When the reaction O-[C3H9Si]* + Hf(MeCp)2Me(OMe) → O-Hf(MeCp)2(OMe)* + [C3H9Si]Me (Hf(MeCp)2Me(OMe) = methoxo(methyl)bis(methylcyclopentadienyl)hafnium) at a full inhibitor layer of (dimethylamino)trimethylsilane (bound by SiMe3(NMe2) + H* → SiC3H9* + C2H7N; 2.8 per nm²), less one molecule per cell, on a-SiO2 with a surface OH coverage of 4.1 per nm² (1.45 nm² supercell) is calculated with rev-vdW-DF2//r2SCAN+rVV10 (remark: not checked against measurements; an unconfirmed saddle; one patch of a glass that a learned potential made; the slab has a lower form), the apparent activation energy relative to the separated reactants is 1.37 eV and the ΔE‡ (from the adsorbed state) is 2.23 eV.
We ran rev-vdW-DF2//r2SCAN+rVV10 on the reaction RuCpEt(CO)2 → Ru(C5H5)Et(CO)* + CO* (RuCpEt(CO)2 = dicarbonyl(cyclopentadienyl)(ethyl)ruthenium) at a full inhibitor layer of aniline (bound by aniline → C6H6N* + ½ H2; 1.9 per nm²) on bare ruthenium(0001) (1.57 nm² supercell) (remark: not checked against measurements; the inhibitors move aside, over an unknown barrier) and found that its apparent activation energy relative to the separated reactants is -1.44 eV, its ΔE‡ (from the adsorbed state) is 0.05 eV, its change in transition-state energy due to the inhibitor (inhibited − uninhibited, most favorable site on each) is 1.21 eV and its ΔE, separated reactants → adsorbed products is -1.70 eV.
When the reaction N-H* + MoO2(acac)2 → N-MoO2(acac)* + Hacac (MoO2(acac)2 = bis(acetylacetonato)dioxomolybdenum) at a full inhibitor layer of acetic acid (bound by AcOH + NH2* → C2H3O2* + NH3; 4.3 per nm²) on a-Si3N4 surface bearing 4.3 NH2 groups and 4.3 NH groups per nm² (1.16 nm² supercell) is calculated with rev-vdW-DF2//r2SCAN+rVV10 (remark: not checked against measurements; an unconfirmed saddle; its edge-sharing tetrahedra may be unusually reactive; one patch of a glass that a learned potential made; the slab has a lower form), the apparent activation energy relative to the separated reactants is 1.21 eV, the ΔE‡ (from the adsorbed state) is 2.08 eV and the change in transition-state energy due to the inhibitor (inhibited − uninhibited, most favorable site on each) is 1.54 eV.